When the protolytic elimination of CH4 from Ga(CH3)3 + PH3 to form Ga(CH3)2(PH2) in the gas phase is calculated with PW6B95-D3(BJ)//ωB97X-D3(BJ) (remark: the same calculation in ωB97M-V missed its lab check on activation energies), the 298 K activation enthalpy for the singlet channel measured from the separated-reactant asymptote is 103.1 kJ mol⁻¹.

We ran r2SCAN-D4//ωB97X-D3(BJ) on the gas-phase insertion Pt(MeCp)(CH3)3 + SiF2 → Pt(SiF2CH3)(MeCp)(CH3)2 (remark: the same calculation in ωB97M-V missed its lab check on activation energies; a far lower saddle may exist) and found that its 298 K activation enthalpy for the singlet channel measured from the separated-reactant asymptote is 70.1 kJ mol⁻¹.

We ran PW6B95-D3(BJ)//ωB97X-D3(BJ) on the gas-phase protolysis MnCp2 + CH3OH → Mn(CH3O)Cp + CpH (remark: the same calculation in ωB97M-V missed its lab check on activation energies; the saddle lies below the separated products; a ground state's spin is unsure) and found that its activation enthalpy at 298 K (from separated reactants, sextet path) is 33.7 kJ/mol.

We ran PBE0-D3(BJ)//ωB97X-D3(BJ) on the gas-phase abstraction Ta(N(CH3)2)5 + CH3 → Ta(CH3NCH2)(N(CH3)2)4 + CH4 (remark: the same calculation in ωB97M-V missed its lab check on activation energies) and found that its H(TS) − H(separated reactants) at 298 K on the doublet (S = 1/2) surface is 14.1 kJ mol⁻¹.

We ran ωB97M-V//ωB97X-D3(BJ) on the gas-phase protolysis Rh(MeCp)(chd) + N2H4 → Rh(NH2NH)(chd) + MeCpH (MeCpH: 1-methylcyclopentadiene, chd: 1,3-cyclohexadiene) (remark: this method missed its lab check on activation energies) and found that its 298 K activation enthalpy for the singlet channel measured from the separated-reactant asymptote is 152.3 kJ mol⁻¹.

When the gas-phase addition Mo((CH3)3CN)2Cl2 + H2O → Mo((CH3)3CNH)((CH3)3CN)(OH)Cl2 is calculated with PW6B95-D3(BJ)//ωB97X-D3(BJ) (remark: not checked against measurements), the 298 K activation enthalpy for the singlet channel measured from the separated-reactant asymptote is 47.3 kJ mol⁻¹.

We ran PBE0-D3(BJ)//ωB97X-D3(BJ) on the protolytic elimination of HF from SiF4 + H2O2 to form SiF3OOH in the gas phase (remark: the same calculation in ωB97M-V missed its lab check on activation energies) and found that its 298 K activation enthalpy for the singlet channel measured from the separated-reactant asymptote is 108.2 kJ mol⁻¹.

When the gas-phase oxidative addition WCp2 + H2S → WHCp2(SH) is calculated with PBE0-D3(BJ)//ωB97X-D3(BJ) (remark: the same calculation in ωB97M-V missed its lab check on activation energies; part of the path wasn't followed, so the barrier may be higher; strong spin-orbit coupling is left out), the enthalpy barrier at 298 K with respect to the free reactants on the triplet potential energy surface is 17.2 kJ mol⁻¹.

When the gas-phase exchange reaction between SiH[N(CH3)2]3 and GeH4 to form SiH2[N(CH3)2]2 + GeH3N(CH3)2 is calculated with PBE0-D3(BJ)//ωB97X-D3(BJ) (remark: not checked against measurements), the 298 K activation enthalpy for the singlet channel measured from the separated-reactant asymptote is 123.4 kJ mol⁻¹.

We ran PBE0-D3(BJ)//ωB97X-D3(BJ) on the metathesis reaction Sn(CH3)4 + SiCl(CH3)3 → Sn(CH3)3Cl + Si(CH3)4 in the gas phase (remark: not checked against measurements) and found that its 298 K activation enthalpy for the singlet channel measured from the separated-reactant asymptote is 192.9 kJ mol⁻¹.

When the gas-phase protolysis TaBr4F + HF → TaBr3F2 + HBr is calculated with PW6B95-D3(BJ)//ωB97X-D3(BJ) (remark: the same calculation in ωB97M-V missed its lab check on activation energies), the 298 K activation enthalpy for the singlet channel measured from the separated-reactant asymptote is -1.7 kJ mol⁻¹.

We ran ωB97M-V//ωB97X-D3(BJ) on the gas-phase reaction CoCp(CO) + Si(OOH)(OSiH3)3 → CoH(OOSi(OSiH3)3)Cp(CO) (second reactant: a molecular model of a hydroperoxide; surface modeled: silica) (remark: not checked against measurements) and found that its enthalpy barrier at 298 K with respect to the free reactants on the triplet potential energy surface is 81.1 kJ mol⁻¹.